Within r2SCAN, a Zr-site vacancy (VZr) in rock-salt NZr (Fm-3m) (remark: not checked against measurements) is found to have a relaxation volume ΔV_rel of -3.2 Å^3, a rate of change of formation energy with (001) in-plane biaxial tensile strain of 82 meV/% and a formation energy change per unit tensile strain under [100] uniaxial stress of 34 meV/%. Within LAK on r2SCAN geometries, an In atom (neighbours O at 2.07, 2.12, 2.13, 2.16 and 2.29 Å; nearest metal Zn at 3.11 Å; 5.38 Å from the defect) at an O vacancy holding one H (charge 0; as H on metal; the missing O was bonded to 2 Ga and 2 Zn; nearest metals Zn at 1.4 Å, Ga at 1.9 Å, Ga at 2.3 Å, Zn at 2.6 Å and Zn at 3.0 Å) in a-In–Ga–Zn–O with cation ratio In:Ga:Zn = 1:1:4 (remark: not checked against measurements; a learned potential made the glass; the isotropic part lacks core polarization; this form is never the stable one in HSE06) is found to have an isotropic ¹¹⁵In HFCC of -43.0 MHz, a principal ¹¹⁵In hyperfine coupling constant of least magnitude of -41.4 MHz, a ¹¹⁵In A-tensor principal value (middle by absolute value) of -41.6 MHz and a ¹¹⁵In A-tensor principal value (largest by absolute value) of -46.1 MHz. Within HSE06 on r2SCAN geometries, an O atom (bonded to 2 In and 1 Ga at 1.85 to 2.12 Å) in amorphous indium-gallium oxide (1:1 In:Ga) (defect-free, melt-quenched sample 1) (remark: such values missed their lab check; a learned potential made the glass) is found to have a ¹⁷O QCC (C_Q) of 6.37 MHz. Ge:Bi (Fd-3m, [Bi] = 8.1×10²⁰ cm⁻³, 1.85% of Ge sites) (neutral dopants in a periodic supercell, undoped r2SCAN lattice parameters, without SOC, CBM taken at L) was studied in LAK on r2SCAN geometries (remark: the same calculation in HSE06 missed its lab check; the sampled k-points may miss some valleys), where its E_F relative to the VB edge equals 1.091 eV, its absorption-edge blueshift equals 0.334 eV, its m*_e,opt equals 0.194 m_0 and its Drude plasma frequency equals 2.40 eV. Within ωB97M(2)//PBE0-D3(BJ), the gas-phase reaction Co(triaz)2 → Co(triaz) + triaz (triaz: 1,3-diisopropyltriazenido) (remark: not checked against measurements; a ground state's spin is unsure) is found to have a bond dissociation enthalpy (BDE) at 298 K of 372.4 kJ mol⁻¹. A Zn atom (bonded to 4 O; 2.48 Å from the defect) at an O vacancy holding two H (charge +2; as one H on metal and a hydroxyl; the missing O was bonded to 2 Ga and 2 Zn; nearest metals Ga at 1.8 Å, Zn at 2.2 Å, Ga at 2.3 Å, Zn at 2.5 Å and Ga at 3.2 Å) in amorphous gallium-zinc oxide (5:1 Ga:Zn) was studied in HSE06 on r2SCAN geometries (remark: such values missed their lab check; a learned potential made the glass), where its C_Q (e²qQ/h) of ⁶⁷Zn equals -17.3 MHz. Within LAK on r2SCAN geometries, a Ga atom (bonded to 4 O; 3.68 Å from the defect) at interstitial H (charge -1; as a hydroxyl; nearest metals Zn at 2.4 Å, Ga at 2.6 Å, Ga at 2.7 Å, Zn at 3.0 Å and Ga at 3.0 Å) in amorphous In-Ga-Zn oxide (In:Ga:Zn = 1:1:2) (remark: such values missed their lab check; a learned potential made the glass; metals trap two of the electrons, and in HSE06 such forms are almost never as stable as charge +1) is found to have a ⁷¹Ga QCC (C_Q) of 9.3 MHz. Within r2SCAN+rVV10, RuCp2 adsorbed on bare β-Si3N4(0001) (molecularly adsorbed at 0.67 per nm²) (remark: partly dissociated, with a bond stretched by over 18%; the surface is metastable, as it has a lower form) is found to have a minimum Ru-Si distance between adsorbate Ru and surface Si of 2.57 Å, a minimum C-Si distance between adsorbate C and surface Si of 1.97 Å, a minimum C-N distance between adsorbate C and surface N of 1.45 Å, a largest Ru-C bond length change, adsorbed minus free molecule of 0.559 Å, a maximum change in C–C bond length upon adsorption of 0.124 Å and a largest C-H bond length change, adsorbed minus free molecule of 0.114 Å. Within HSE06-D3//r2SCAN+rVV10, Zr(NMe2)4 adsorbed on chlorinated monoclinic HfO2(-111), with 2.3 terminal Cl and 6.9 bridging Cl per nm² (coverage 0.76 per nm², intact) (remark: not checked against measurements) is found to have an adsorbate binding energy E_b (more negative = stronger binding) of -0.95 eV. Within harmonic transition-state theory on RPBE//rev-vdW-DF2, the surface reaction between MoO2Cl2* and SiH3* giving MoO2Cl* and SiH3Cl* on molybdenum (111) (remark: only an estimate, as no saddle converged) is found to have a log10 k_fwd (s⁻¹ per site, unit coverages) at 200 °C of -10.4, a log10 k_fwd (s⁻¹ per site, unit coverages) at 300 °C of -6.0, a log10 k_fwd (s⁻¹ per site, unit coverages) at 400 °C of -2.9 and a log10 of the reverse reaction rate per site in s⁻¹ at unit coverages and 300 °C of 3.3. Within DD-PBE0 on r2SCAN geometries, interstitial Al in amorphous Al3O3N (averaged over cells with only the lowest-energy site of each counted) (remark: not checked against measurements; a learned potential made the glass; a charge between them is left out, as it didn't stay on the guest) is found to have an ε(3+/1+) − E_v of 3.82 eV. Within LAK ΔSCF on r2SCAN geometries, an In atom (with a share of the trapped electrons; neighbours O at 2.10, 2.14, 2.25 and 2.41 Å; nearest metal Ga at 2.60 Å; 4.86 Å from the defect) at interstitial H (charge -1; as a hydroxyl; nearest metals Ga at 2.5 Å, In at 2.5 Å, Ga at 2.6 Å, Ga at 3.0 Å and Ga at 3.0 Å) in amorphous In-Ga-Zn oxide (In:Ga:Zn = 2:3:1) (remark: not checked against measurements; a learned potential made the glass; it may ionize in a larger cell; metals trap two of the electrons, and in HSE06 such forms are almost never as stable as charge +1; without the cell's charged background, about 0.2 eV higher per unit of positive charge) is found to have an In 3d core-level shift (CLS) from the mean In binding energy in the pristine film of -0.57 eV.